First-principles data

BEEF-vdW gives orthorhombic W2IrNi [Pmm2] a density of states within about 0.2 eV of the Fermi energy of 0.677 states/eV per atom and an average Fermi velocity of 4.146 10⁵ m/s.

MACE-MPA-0 (machine-learned potential) gives tetragonal VCu2Zn [P4/mmm] a C44 of 91.00 GPa, a Poisson's ratio νH in the Hill approximation of 0.372, a vL (polycrystal) of 4.771 km/s, a transverse elastic wave velocity in the polycrystal of 2.155 km/s and an elastic Debye temperature θD of 310.1 K.